Task: estimate the GFN1-xTB (tight binding) result for C1 Ge1 [Imm2] (remark: without LO-TO splitting).
Answer: top zone-centre optical mode 954 1/cm

Q: What does PET-OMAD-S (machine-learned potential) give for Al4N3P [Pm] (-1.5% biaxial strain in the (001) plane) (remark: without LO-TO splitting)?
A: The top zone-centre optical mode is 734 1/cm.

Task: estimate the DFT-r2SCAN result for CuAl2-type In2Cu (remark: without LO-TO splitting).
Answer: top zone-centre optical mode 165 1/cm

Q: What does HISS give for Au3 Mg1 Mn2 [P4/mmm] (remark: not the ground state; without LO-TO splitting)?
A: The top zone-centre optical mode is 246 1/cm.

Q: What does vdW-DF3-opt1 give for Rh3 Sn1 [Pm-3m] (remark: without LO-TO splitting)?
A: The top zone-centre optical mode is 217 1/cm.

Q: What does PET-MAD-S 1.6 (machine-learned potential) give for Ge2 Pb2 S1 Se1 Te2 [Pm] (remark: doubtful: the cells may differ in a second way, such as a distortion that only some of them made, so their differences needn't come from the stated change; without LO-TO splitting)?
A: The top zone-centre optical mode is 241 1/cm.

Task: estimate the HISS result for Nb1 Pt2 [Immm] (+2% [010] uniaxial strain) (remark: without LO-TO splitting).
Answer: top zone-centre optical mode 201 1/cm

Q: What does SevenNet-0 (machine-learned potential) give for Ta2WCo [Fm-3m] (on the lattice of Ta2WRu) (remark: without LO-TO splitting)?
A: The top zone-centre optical mode is 103 1/cm.

Q: What does DFT-HSE06 give for c-Zr3N4 [I-43d] (+1% biaxial strain in the (001) plane) (remark: without LO-TO splitting)?
A: The top zone-centre optical mode is 684 1/cm.

Task: estimate the DFT-PBEsol result for AlPt [P4/mmm] (remark: without LO-TO splitting).
Answer: top zone-centre optical mode 227 1/cm

Q: What does PET-OMat-S (machine-learned potential) give for Cu2 Ge1 S2 Se2 Zn1 [Fmm2] (remark: without LO-TO splitting)?
A: The top zone-centre optical mode is 314 1/cm.

Task: estimate the DFT-PBEsol result for Be1 Mg1 Se6 Zn4 [P3m1] (remark: without LO-TO splitting).
Answer: top zone-centre optical mode 526 1/cm